According to HISS, Ga replacing Si near the interface of SiO2 on the polar GaN surfaces (SiO2/GaN interface #1 (Ga-polar, (0001)), 3.5 Å on the amorphous SiO2 side, bonded to 4 O) (remark: one site in one model; the same calculation in HSE06 missed its lab check) has a trap energy ET − EV for the 0/-1 transition, with respect to the GaN valence band of 0.90 eV. At the hybrid DFT (HSE06) level, (V_N + O) near the interface of polar-oriented GaN with overlying Si3N4 (interface 2 between GaN (N face, (000-1)) and amorphous Si3N4, 1.4 Å into the Si3N4) (remark: one site in one model; a metastable level; this method missed its lab check) shows a trap energy ET − EV for the 0/-1 transition, with respect to the GaN valence band of 1.39 eV. According to HISS, O_i near the Al2O3/GaN(0001) interface (0.0 Å into the GaN from interface 2, the N face, (000-1), of GaN against Al2O3, bonded to 3 Ga at charge +2, bonded to 3 Al at charge -2) (remark: one site in one model; a metastable level in HSE06; not converged with the cell's size; its depth differs with its charge; the same calculation in HSE06 missed its lab check) has a trap energy ET − EV for the -1/-2 transition, with respect to the GaN valence band of 1.39 eV. According to TASK, Ga vacancy (V_Ga) near the heterojunction of pseudomorphic Al0.5Ga0.5N with GaN(0001) (1.6 Å inside GaN from its N-polar (000-1) interface with Al0.5Ga0.5N (interface 2), bonded to 4 N) (remark: one site in one model; the same calculation in HSE06 missed its lab check) has a trap energy ET − EV for the 0/-1 transition, with respect to the GaN valence band of 0.82 eV, a trap energy ET − EV for the -1/-2 transition, with respect to the GaN valence band of 1.25 eV and a trap energy ET − EV for the -2/-3 transition, with respect to the GaN valence band of 1.73 eV. According to TASK, O_i near the HfO2/GaN(0001) interface (0.3 Å into the GaN from interface 1, the Ga face, (0001), of GaN against HfO2, bonded to 1 Ga + 1 N at charge 0, bonded to 1 Ga + 2 Hf at charge -2) (remark: one site in one model; the defect moves or rebonds away from this site; its depth differs with its charge; the same calculation in HSE06 missed its lab check) has a trap energy ET − EV for the 0/-2 transition, with respect to the GaN valence band of 0.59 eV. According to HISS, an N vacancy near the interface of Al2SiO5 on GaN(0001) (1.5 Å into the GaN from interface 1, the Ga face, (0001), of GaN against Al2SiO5, at a site bonded to 4 Ga) (remark: one site in one model; a metastable level in HSE06; the defect moves or rebonds away from this site; includes a wider rearrangement of the stack; not converged with the cell's size; the same calculation in HSE06 missed its lab check) has a trap energy ET − EV for the +3/+2 transition, with respect to the GaN valence band of 3.13 eV and a trap energy ET − EV for the +2/+1 transition, with respect to the GaN valence band of 2.59 eV. According to hybrid DFT (HSE06), a Ga vacancy with added H near the interface of pseudomorphic Al₀.₂₅Ga₀.₇₅N on GaN(0001) (4.2 Å into the Al0.25Ga0.75N from interface 1, the Ga face, (0001), of GaN against Al0.25Ga0.75N) (remark: one site in one model; a metastable level; the defect moves or rebonds away from this site; this method missed its lab check) has a trap energy ET − EV for the +4/+3 transition, with respect to the GaN valence band of 0.57 eV and a trap energy ET − EV for the +3/+2 transition, with respect to the GaN valence band of 1.32 eV.